First-principles data

r²SCAN+U predicts that monoclinic MnZr₂TaO₈ in C2/m, No. 12 has a vibrational free energy at 50 K of 66 meV atom⁻¹, a vibrational free energy at 100 K of 65 meV atom⁻¹, a vibrational free energy at 200 K of 56 meV atom⁻¹, a vibrational free energy at 298 K of 40 meV atom⁻¹, a vibrational free energy at 600 K of -46 meV atom⁻¹ and a vibrational free energy at 1000 K of -215 meV atom⁻¹.
DFT-r2SCAN gives orthorhombic Ca₂CuF₆ in Cmce, No. 64 a vibrational free energy at 50 K of 49 meV atom⁻¹, a vibrational free energy at 100 K of 47 meV atom⁻¹, a vibrational free energy at 200 K of 36 meV atom⁻¹, a vibrational free energy at 298 K of 16 meV atom⁻¹, a vibrational free energy at 600 K of -86 meV atom⁻¹ and a vibrational free energy at 1000 K of -279 meV atom⁻¹.
r²SCAN+U predicts that monoclinic MnTiO₄ in P2₁/c, No. 14 has a vibrational free energy at 50 K of 76 meV atom⁻¹, a vibrational free energy at 100 K of 76 meV atom⁻¹, a vibrational free energy at 200 K of 70 meV atom⁻¹, a vibrational free energy at 298 K of 58 meV atom⁻¹, a vibrational free energy at 600 K of -12 meV atom⁻¹ and a vibrational free energy at 1000 K of -160 meV atom⁻¹.
DFT-r2SCAN predicts that monoclinic GaAl₂P₃ in Cc, No. 9 (evaluated at temperature T = 300 K) has an intragranular κ_lat along the a axis (grain size 100 nm) of 12 W/mK, a lattice thermal conductivity κL of an individual 100 nm crystallite along the b axis of 10 W/mK and a single-grain lattice thermal conductivity κl (c axis, 100 nm grain) of 13 W/mK.
DFT-r2SCAN gives rhombohedral GdZnPO in R-3m, No. 166 a magnetic moment of 0.0 μB/atom.
DFT-r2SCAN gives tetragonal Ir₂ZnB₂ in I4/mmm, No. 139 a TCR at 300 K of 0.40 % per K, a ρ(77 K) of 1.7 μΩ·cm, a ρ_wire (8 nm, 300 K, best of three axes) of 28 μΩ·cm, a current-weighted electron mean free path at 300 K of 40 nm, a transport relaxation time τtr (Drude model, 300 K) of 56 fs and an electronic part of the thermal conductivity at 300 K derived from the electrical resistivity via the W–F law of 70 W/mK.
r²SCAN+U predicts that AgNiF3 in Cmcm (at 300 K) has a median mean free path of heat carriers of 4.6 nm, a median group velocity of heat-carrying phonons of 2.0 km s⁻¹ and a κ-weighted median phonon relaxation time of 2.3 ps.
r²SCAN+rVV10 gives tetragonal FeGeAsO in P4/nmm, No. 129 (remark: In frozen waves, with the same functional and other k-points, the mode nearest to the one at 323 cm⁻¹ lies at 282, so that frequency is doubtful) a percent change in lattice parameter a per 1% change in volume of 0.10 and a relative change in cell parameter c (%) for a relative volume change of 1% of 0.79.
HSE06+SOC gives MgSnAsP in Cc a Seebeck coefficient at zero doping and 900 K with 1/τ(E) ∝ DOS(E) of -932 μV/K.
DFT-r2SCAN gives tetragonal Zr₂Si in I4/mcm, No. 140 a Zr-projected mean phonon frequency of 169 1/cm and a Si-projected mean phonon frequency of 297 1/cm.
DFT-r2SCAN gives cubic GaCr₅Se₈ in F-43m, No. 216 a volume of 21 Å3/atom.
DFT-r2SCAN gives tetragonal Sr₂TcO₄ in I4/mmm, No. 139 a mean on-site interatomic force constant (IFC) for Sr of 107 N/m, a mean on-site interatomic force constant (IFC) for Tc of 508 N/m and a mean on-site interatomic force constant (IFC) for O of 180 N/m.
r²SCAN+rVV10 predicts that tetragonal AgInGeTe₄ in I-4, No. 82 (evaluated at temperature T = 300 K) has a wavenumber below which vibrational modes carry 50% of the heat current of 26 1/cm and a wavenumber below which vibrational modes carry 90% of the heat current of 47 1/cm.
DFT-r2SCAN gives Ca2ScTaO6 in P21/c an ωLO,max of 746 1/cm.
DFT-r2SCAN predicts that tetragonal Zr₂Ni₂Sn in P4₂/mnm, No. 136 has a per-axis rms displacement of Zr atoms from equilibrium at 298 K of 0.072 angstrom, a per-axis rms displacement of Ni atoms from equilibrium at 298 K of 0.079 angstrom and a per-axis rms displacement of Sn atoms from equilibrium at 298 K of 0.074 angstrom.
r²SCAN+rVV10 predicts that MgZnTeSe in R3m (remark: without LO-TO splitting) has a top zone-centre optical mode of 276 1/cm.
DFT-r2SCAN gives orthorhombic TiSi in Cmcm, No. 63 (remark: without LO-TO splitting) a top zone-centre optical mode of 461 1/cm.
r²SCAN+SOC gives electrons in HgCd2Se2S in Cmc21 (remark: The undoped crystal's own electrons and holes change the coefficient by 10 μV/K or more up to 10¹⁸ per cm³ at 900 K, and the second set's often at heavier doping and lower temperature too. Those values hang on the gap, and on giving electrons and holes the same relaxation time. r2SCAN usually makes a gap too narrow. HSE06 gives these bands a gap of 1.11 eV) a thermopower at 600 K for a doping level of 1e+18 cm⁻³ of -270 μV/K and a thermopower at 600 K for a doping level of 1e+19 cm⁻³ of -112 μV/K.
r²SCAN+rVV10 gives Tl3Cu3Ta2S8 in C2 (remark: without LO-TO splitting) a top zone-centre optical mode of 438 1/cm.
Experimentally, InN (P63mc) has an electronic permittivity of 8.4 (wurtzite, 300 K) and a refractive index of 3.12 (wurtzite, at 660 nm). DFT-HSE06 predicts that w-InN has an optical dielectric constant of 7.31, a refractive index of 2.70, an optical birefringence of 0.038, a R (below Eg) of 0.212 and an electronic polarisability of 5.05 Å³ per formula unit.
HSE06+SOC predicts that rhombohedral AgCoS₂ in R-3m, No. 166 has a Seebeck coefficient at zero doping and 600 K with 1/τ(E) ∝ DOS(E) of 15 μV/K and a Seebeck coefficient at zero doping and 900 K with 1/τ(E) ∝ DOS(E) of -21 μV/K.
r²SCAN+rVV10 predicts that orthorhombic BiOF in Pnma, No. 62 (evaluated at temperature T = 300 K) has an upper cut-off frequency enclosing 50% of the integrated spectral thermal conductivity κ(ω) for 100 nm grains of 64 1/cm and an upper cut-off frequency enclosing 90% of the integrated spectral thermal conductivity κ(ω) for 100 nm grains of 345 1/cm.
DFT-r2SCAN predicts that Hf5Ge3 in P63/mcm (at 300 K) (remark: metallic, and in good metals electrons carry most of the heat; the lattice part leaves out scattering by electrons, so may be too high) has an electronic part of the thermal conductivity at 300 K derived from the electrical resistivity via the W–F law of 20 W/mK, a phononic part of the thermal conductivity for heat flow along the crystallographic a axis of 7.0 W/mK, a lattice thermal conductivity along [010] of 7.0 W/mK and a κ_lat (c axis) of 11 W/mK.
DFT-r2SCAN gives PbCl2-type ThS₂ in Pnma, No. 62 a per-axis rms displacement of Th atoms from equilibrium at 298 K of 0.083 angstrom and a per-axis rms displacement of S atoms from equilibrium at 298 K of 0.090 angstrom.